Simulation summary

CaCdSn2Se4 (P2/m), Cd on Sn's site, site 1f at 0 0.5 0.5, in the growth that favours it most by r2SCAN+rVV10 with HSE06 band edges (remark: Its formation energy is below zero at every Fermi level, so either the crystal takes up this defect in bulk, or a competing phase that would limit it isn't listed) => formation energy E_f of the defect with charge 0 for a Fermi level at the top of the valence band -0.12 eV
4H-silicon carbide, missing C atom adjacent to P replacing C (VC–PC) by r2SCAN => lowest total energy found for defects 4.35 Å apart minus that of the nearest pair in the +1 charge state 0.98 eV, lowest total energy found for defects 4.36 Å apart minus that of the nearest pair in the +1 charge state 1.04 eV
quartz (silicon dioxide) (P3_221), Sn replacing Si adjacent to C replacing Si (SnSi–CSi) by PBE0 => binding energy (positive means attraction) for C_Si¹⁺ + Sn_Si⁰ ⇌ (C_Si-Sn_Si)¹⁺ 0.57 eV, binding energy (positive means attraction) for C_Si⁰ + Sn_Si⁰ ⇌ (C_Si-Sn_Si)⁰ 0.55 eV
sapphire (aluminium oxide), missing O atom adjacent to N replacing O (VO–NO) by r2SCAN (remark: at or just beyond a band edge in HSE06) => (1−/3−) CTL above the VBM 7.51 eV
strontium ruthenium fluoride SrRuF6 (P-1), (1-10) surface plane, F termination above F and F, from the bulk band edges by r2SCAN => electron affinity (EA) 6.4 eV
C6H7BrN2O3Pb (P21/c), (100) surface, ending in Br over H, from the bulk band edges by r2SCAN+rVV10 => VBM depth below vacuum 6.4 eV
MgB2C2 (Cmce), Al replacing C (AlC), 16g site at (0.12, 0.17, 0.22) by r2SCAN with HSE06 band edges (remark: further charges may be stable) => number of unpaired electrons (q = +3) 0.00, number of unpaired electrons (q = +2) 1, number of unpaired electrons (q = +1) 0.00
CuSbF6 (copper(I) hexafluoroantimonate) (Fm-3m), (111) surface plane, a half-occupied layer of Cu termination above 3 F by r2SCAN => outward relaxation of surface Cu atoms relative to the slab center -1.16 Å
copper magnesium zinc oxide CuMg6ZnO8 (P4/mmm), (101) surface plane, Mg2O2 termination above CuMgO2 and, on the other side, MgZnO2 termination above Mg2O2 by r2SCAN => γ_avg 1.66 J m-2, mean tensile surface stress τ (in-plane average) 2.1 N/m
AlB2-type magnesium diboride, dilute O replacing B (OB) by r2SCAN => dissolution energy at saturation 3.90 eV, solute misfit volume 1.5 Å³ per solute atom, E_bind of the solute with its most strongly bound neighboring vacancy 1.27 eV
intermetallic PuCoAl(011) slab (Amm2), Pu termination above Co, Al and PuCoAl by r2SCAN => azimuthally averaged tensile surface stress 1.0 N/m
marcasite-type FeP2 (Pnnm), Fe vacancy, in the growth that favours it most by r2SCAN with HSE06 band edges (remark: further charges may be stable) => formation energy E_f of the defect with charge +2 for a Fermi level at the top of the valence band 1.40 eV, formation energy E_f of the defect with charge +1 for a Fermi level at the top of the valence band 1.90 eV, formation energy E_f of the defect with charge 0 for a Fermi level at the top of the valence band 2.57 eV
calcium yttrium copper selenide CaYCuSe3 (Cmcm), (001) surface plane, a half-occupied layer of CaCuSe termination above Se, from the bulk band edges by HSE06 => electron affinity (EA) 3.8 eV
barium germanide Ba2Ge (Pnma), (100) surface plane, Ba termination above Ba and 2 Ge, from the bulk band edges by r2SCAN (remark: The ionisation energy lies outside the usual range, so it may be wrong) => VBM depth below vacuum 1.8 eV
CuZn2(AsO4)2 (P-1), (001) surface, ending in O over O and Zn by r2SCAN => surface formation energy 0.4 J m-2
gadolinium iron silicide GdFe2Si2 (I4/mmm), (103) surface plane, Fe termination above Si by r2SCAN => outward relaxation of surface Fe atoms relative to the slab center -0.35 Å
InAlS3 (P21/m) by r2SCAN+rVV10 => atomic volume 22 Å³ per atom
potassium magnesium phosphide KMgP (P4/nmm), (103) surface plane, KP termination above Mg by r2SCAN => energy of filled surface states above the top of the valence band 0.15 eV, onset of empty surface states below the bulk CB edge 0.91 eV, azimuthally averaged tensile surface stress 0.2 N/m
PtTeSe4 (C2/m), interstitial H, in the growth that favours it most by r2SCAN+rVV10 with HSE06 band edges (remark: further charges may be stable) => formation energy with the Fermi level at midgap 1.00 eV
intermetallic Co2FeAl(111) slab (Fm-3m), a half-occupied layer of Fe termination above Co by r2SCAN => surface formation energy 3.1 J m-2
MgC2S2O6F6 (magnesium trifluoromethanesulfonate) (R-3) by r2SCAN+rVV10 => layer height h from lowest to highest nucleus 7.72 Å, strain ε of the layer when freed from the bulk 0.0 %, interlayer spacing in the crystal 10.14 Å, shortest interlayer contact 2.95 Å
FrScSe2O8 (P-3), missing O atom (VO), Wyckoff 2d, x = 1/3, y = 2/3, z = 0.13, equilibrium with the decomposition phases by r2SCAN with HSE06 band edges (remark: further charges may be stable) => formation energy E_f of the defect with charge +2 for a Fermi level at the top of the valence band -2.29 eV, formation energy E_f of the defect with charge +1 for a Fermi level at the top of the valence band -1.28 eV, formation energy E_f of the defect with charge 0 for a Fermi level at the top of the valence band 0.21 eV
YTeCl (Pmmn) by HSE06 => calculated monolayer band gap 1.97 eV
orthorhombic perovskite lanthanum yttrium oxide, F replacing O (FO), crystallographic site 8d, x/a = 0.19, y/b = 0.57, z/c = 0.69 by r2SCAN with HSE06 band edges (remark: further charges may be stable) => number of unpaired electrons (q = +1) 0.00, number of unpaired electrons (q = 0) 1, number of unpaired electrons (q = -1) 0.00